Simulation summary

tetragonal BiFeO2S (P4mm) by HSE06 => total magnetic moment per atom 0.00 Bohr magnetons per atom
NbReB4 (P-6m2) by r2SCAN+rVV10 (remark: doubtful: it includes the strain energy of another functional's geometry) => formation energy from the elements -0.38 eV atom⁻¹